Relaxed structures from a DFT study of N on P's site next to P on In's site in InP (F-43m)

They can include metastable forms, forms that only their symmetry keeps from distorting, and reference structures, such as a clean host or a free molecule. Many lattices were held, and may come from another functional. Learned potentials proposed many of the starting structures, and made any amorphous part.

A supercell with the defect (107 In, 1 N and 108 P atoms, charge +1, net moment 1 μB), relaxed in HSE06:
216
Lattice="0 0 17.7201 0 17.7203 0 -17.7203 0 0" pbc="T T T"
In -2.873 2.877 0.034
In -8.848 2.953 0
In -5.871 5.87 0
In -14.767 8.873 0
In -8.863 8.857 -0.001
In -2.951 8.864 0.005
In -5.905 11.815 0.008
In -0.005 11.818 0.005
In -11.85 11.85 0
In -14.844 14.848 0.034
In -8.856 14.769 0.005
In -5.902 17.716 0.005
In -2.894 14.827 0.21
P -16.349 1.371 1.206
P -4.348 1.384 1.486
P -10.328 1.479 1.475
P -13.312 4.409 1.458
P -7.348 4.398 1.481
P -1.462 4.439 1.46
P -16.242 7.393 1.475
P -10.344 7.377 1.478
P -4.425 7.378 1.473
P -7.387 10.334 1.481
P -1.484 10.344 1.484
P -13.322 10.372 1.481
P -10.343 13.296 1.474
P -4.444 13.276 1.523
P -16.336 13.372 1.486
P -7.376 16.236 1.484
P -13.282 16.259 1.461
N -1.829 15.89 1.83
In -11.828 2.941 2.939
In -5.854 2.904 2.941
In -0.036 2.876 2.871
In -14.78 5.892 2.939
In -8.855 5.885 2.944
In -11.835 8.865 2.945
In -14.816 11.866 2.942
In -0.208 14.827 2.894
In -2.894 17.511 2.893
In -14.844 17.686 2.872
In -2.951 5.906 2.95
In -5.919 8.842 2.953
In -0.005 8.864 2.951
In -8.879 11.802 2.953
In -2.984 11.778 2.985
In -5.942 14.736 2.985
In -11.815 14.77 2.951
In -8.857 17.716 2.951
P -1.485 1.383 4.347
P -16.336 16.235 4.349
P -13.358 1.455 4.36
P -7.369 1.467 4.419
P -16.266 4.361 4.36
P -10.347 4.414 4.417
P -4.417 4.414 4.417
P -13.307 7.373 4.417
P -7.391 7.364 4.431
P -1.474 7.377 4.424
P -10.356 10.329 4.431
P -16.253 10.351 4.419
P -13.306 13.303 4.418
P -1.522 13.276 4.444
P -10.343 16.247 4.425
P -4.444 16.197 4.444
P -4.452 10.304 4.453
P -7.416 13.268 4.453
In -11.851 0 5.87
In -14.778 2.942 5.883
In -8.856 2.946 5.893
In -2.941 2.903 5.853
In -11.816 5.904 5.893
In -5.903 5.889 5.903
In 0.001 5.87 5.87
In -2.953 8.842 5.918
In -14.775 8.864 5.894
In -8.867 8.853 5.905
In -11.831 11.817 5.904
In -5.922 11.799 5.922
In -0.007 11.815 5.905
In -2.984 14.735 5.942
In -14.817 14.779 5.854
In -8.879 14.767 5.918
In -5.905 17.713 5.905
In -0.005 17.715 5.902
P -1.481 4.398 7.348
P -13.322 16.239 7.348
P -16.249 1.471 7.371
P -10.347 1.463 7.356
P -4.419 1.467 7.369
P -13.299 4.421 7.36
P -7.381 4.416 7.381
P -16.258 7.373 7.356
P -10.344 7.376 7.381
P -4.431 7.364 7.391
P -13.305 10.339 7.381
P -7.397 10.324 7.397
P -1.48 10.334 7.386
P -16.253 13.301 7.37
P -10.356 13.289 7.391
P -4.452 13.268 7.416
P -7.387 16.24 7.386
P -1.484 16.236 7.376
In -14.767 0 8.848
In -11.805 2.956 8.837
In 0 2.953 8.847
In -14.765 5.916 8.838
In -8.863 0.001 8.863
In -5.893 2.946 8.856
In -8.854 5.906 8.854
In -2.944 5.885 8.855
In -17.718 8.857 8.863
In -11.815 8.866 8.854
In -5.905 8.853 8.867
In -14.775 11.827 8.856
In -8.867 11.816 8.867
In -2.953 11.802 8.879
In -11.835 14.776 8.855
In -5.918 14.768 8.878
In -0.005 14.769 8.857
In -2.951 17.716 8.856
P -13.278 1.476 10.315
P -7.356 1.463 10.346
P -1.475 1.479 10.327
P -16.245 4.442 10.315
P -10.329 4.426 10.328
P -4.417 4.414 10.346
P -13.295 7.392 10.328
P -7.381 7.377 10.343
P -1.478 7.377 10.343
P -10.344 10.34 10.344
P -16.258 10.365 10.347
P -13.307 13.304 10.347
P -1.474 13.296 10.343
P -16.242 16.245 10.328
P -10.344 16.243 10.343
P -4.425 16.247 10.343
P -4.431 10.33 10.356
P -7.391 13.289 10.356
In -17.71 0.01 11.791
In -11.817 0.007 11.817
In -2.939 2.941 11.827
In -14.737 2.983 11.769
In -8.838 2.956 11.804
In -17.714 5.903 11.817
In -11.798 5.923 11.797
In -5.894 5.905 11.815
In -14.765 8.883 11.805
In -8.854 8.866 11.814
In -2.944 8.866 11.835
In -11.816 11.827 11.816
In -5.903 11.817 11.831
In -14.78 14.782 11.828
In -8.855 14.776 11.835
In -2.951 14.77 11.815
In -5.87 0 11.851
In 0.001 11.851 11.851
P -16.217 1.503 13.235
P -10.315 1.476 13.278
P -13.274 4.447 13.273
P -7.361 4.422 13.298
P -1.459 4.409 13.311
P -16.245 7.405 13.279
P -10.329 7.392 13.294
P -4.417 7.374 13.306
P -7.381 10.34 13.304
P -13.299 10.36 13.299
P -1.481 10.373 13.322
P -10.347 13.304 13.306
P -4.417 13.303 13.306
P -7.348 16.239 13.322
P -13.311 16.262 13.311
P -1.461 16.26 13.282
P -4.361 1.455 13.358
P -16.266 13.361 13.359
In -14.749 0.089 14.75
In -17.632 2.971 14.749
In -11.768 2.984 14.736
In -14.737 5.951 14.737
In -8.848 0 14.767
In -5.884 2.943 14.778
In -8.838 5.916 14.764
In -2.94 5.893 14.779
In -11.805 8.883 14.764
In -5.894 8.865 14.774
In 0 8.873 14.767
In -14.778 11.837 14.778
In -8.856 11.827 14.774
In -2.941 11.868 14.817
In -11.827 14.782 14.78
In -5.853 14.779 14.817
In -0.036 14.85 14.844
In -2.872 17.687 14.844
P -13.235 1.504 16.217
P -7.371 1.471 16.249
P -10.315 4.442 16.244
P -16.217 4.485 16.217
P -13.278 7.405 16.244
P -1.475 7.393 16.241
P -16.249 10.35 16.249
P -10.328 16.245 16.242
P -1.206 1.372 16.349
P -4.361 4.362 16.266
P -7.356 7.374 16.257
P -10.347 10.365 16.257
P -4.419 10.352 16.253
P -7.369 13.302 16.253
P -13.358 13.36 16.266
P -1.485 13.373 16.338
P -4.348 16.235 16.337
P -16.348 16.514 16.349
In -14.75 2.97 17.631
P -17.683 0.036 17.683
In -11.792 0.01 17.71
In -17.711 5.929 17.71
In -11.817 5.903 17.713
